Task: estimate the PBEsol+DMFT result for CaCrMnP2 [I-4m2, #119] ((100) biaxial strain, ε = -3%).
Answer: largest lasting moment of a d shell in the paramagnet 1.382 μB, largest instantaneous moment of a d shell 2.278 μB and mass enhancement of the quasiparticles 2.773

Task: estimate the DFT-HSE06 result for ScInAl2N4 [P2/m] (at 6 GPa).
Answer: theoretical band gap 3.07 eV

Task: estimate the DFT-HSE06 result for PdCu7 [Fm-3m, #225].
Answer: volume 12.4 Å³ per atom

Task: estimate the r2SCAN+D3(BJ)-ATM+SOC result for K4H4TeSSe2 [Cm].
Answer: formation energy -0.81 eV per atom

Q: What does evGW0@r2SCAN give for Sr3SSe2 [P-3m1]?
A: The theoretical smallest direct gap is 4.587 eV.

Task: estimate the DFT-r2SCAN result for NbWV2Ge2 [P4mm, #99].
Answer: density of states within about 0.2 eV of the Fermi level 0.671 states/eV per atom

Q: What does DFT-r2SCAN give for LuIr2 [Fd-3m]?
A: The density of states within about 0.2 eV of the Fermi level is 0.615 states/eV per atom, the Drude plasma energy (mean over directions) is 2.748 eV and the resistivity times mean free path, ρλ (mean over directions) is 21.39 10⁻¹⁶ Ω m².

Task: estimate the r2SCANh result for CaMo2O4 [I41/amd, #141] (uniaxial strain ∥ [100]: +3.6%).
Answer: theoretical smallest direct gap 1.802 eV and largest spin moment on one atom 2.278 μB

Task: estimate the SevenNet-l3i5+D3(BJ) (machine-learned potential) result for AcCuTeO6 [P312, #149] (remark: without LO-TO splitting).
Answer: highest zone-center phonon frequency 664 cm⁻¹

Task: estimate the MACE-MPA-0 (machine-learned potential) result for NiAg2In [I4/mmm, #139].
Answer: bulk modulus 99 GPa

Q: What does PET-MAD-S 1.6 (machine-learned potential) give for barium hexafluorohafnate [R-3m, #166]?
A: The bulk modulus is 57 GPa.

Task: estimate the MVS result for K3Al2GaSb3H3 [Cm] (remark: doubtful).
Answer: hole mass (harmonic mean over directions) 0.294 m_e

Q: What does DFT-HSE06 give for L12 MnNi3 (uniaxial strain ∥ [001]: +1%) (remark: without LO-TO splitting)?
A: The highest zone-center phonon frequency is 290 cm⁻¹.

Q: What does rVV10 give for TaZr2S6 [P-3m1, #164]?
A: The lowest optical phonon at the zone centre (negative if imaginary) is 23.91 cm⁻¹.

Task: estimate the DFT-r2SCAN result for Fr2AgBiBr5Cl [I4mm, #107].
Answer: mean electron effective mass 0.31 electron masses

Task: estimate the r2SCAN+SOC result for HfCu4ZnAl2 [P4/mmm].
Answer: formation energy -0.22 eV per atom